Simulation summary

| Crystal | Symmetry | Case | Functional | Remark | Result | lab value |
|---|---|---|---|---|---|---|
| Bi2PtPd | P-3m1, no. 164 | - | GGA-PBEsol | - | density of states within about 0.4 eV of the Fermi level 0.471 states/eV per atom | - |
| RuY3Mg7 | P6_3/mmc, no. 194 | - | vdW-DF2 | - | density of states within about 0.4 eV of the Fermi level 0.684 states/eV per atom | - |
| CdK2Cl2Br2 | I4/mmm, no. 139 | - | HSEsol | - | calculated band gap 3.93 eV | - |
| (1 0 0)-oriented MnKCl3 surface | P4/mbm, no. 127 | thickness t = 3.4 Å | r²SCAN | not the ground state | net moment 1.00 μB per atom | - |
| (1 1 0)-oriented NiMgN surface | P4/mmm, no. 123 | thickness t = 6.6 Å | HSE | doubtful | net moment 0.33 μB per atom | - |
| (0 0 1)-oriented γ-MnO2 surface | C2/m, no. 12 | thickness t = 19.6 Å | r²SCAN+rVV10 | not the ground state | calculated band gap 0.31 eV | bulk MnO2 (pyrolusite, P42/mnm): band gap 0.25 eV |
| Sn2Si5CGe6 | P1, no. 1 | neutral Si-on-Sn antisite (site 2 of 2), 28-atom cell, μ_i = μ_i(pure element) | HSE | doubtful: it includes the strain energy of another functional's geometry | defect formation energy -0.49 eV | - |
| (10-11)-oriented SnLiAs surface | R-3m, no. 166 | thickness t = 7.2 Å | r²SCAN | - | ionization potential 3.80 eV | - |
| BaSeS | Cmcm, no. 63 | sheet, layer number N = 1 | HSEsol | - | calculated band gap 2.21 eV | - |
| TiZn2O4 | Imma, no. 74 | Li-on-Zn substitution (4-fold site), on 1 of 8 sublattice sites | r²SCAN | - | lattice constant a 5.867 Å; lattice constant b 5.930 Å; lattice constant c 8.696 Å; mean distance from the doped site to its 4 nearest neighbours 2.008 Å; change in volume per atom -0.429 % | - |
| (0 1 0)-oriented TiZr2HfN4 surface | C2/m, no. 12 | thickness t = 6.3 Å | r²SCAN | - | surface energy 2.86 J/m² | - |
| (1 1 0)-oriented SnAu surface | P4/mmm, no. 123 | thickness t = 14.6 Å | r²SCAN | - | density of states within about 0.2 eV of the Fermi level 0.398 states/eV per atom | - |
| In2Ga3P4As | Cm | neutral In vacancy (next to 4 P), 30-atom cell | r²SCAN+rVV10+SOC | - | calculated widest gap near the Fermi level 1.230 eV; calculated gap between filled and empty levels 0.000 eV | - |
| Mo5S6Se4 | Cm | sheet, 2 layers | vdW-DF3-opt1 | - | calculated band gap 1.16 eV | - |
| Ba3CaSn2O9 | P-3m1 | neutral Ba vacancy (site 1 of 2), 30-atom cell, from the pure elements | GGA-PBEsol | - | defect formation energy 9.61 eV | - |
| InGa3AsSb3 | Pm | P substituting for Sb (site 2 of 3), 1 in 12 | GGA-PBEsol | - | substitution energy -0.63 eV | - |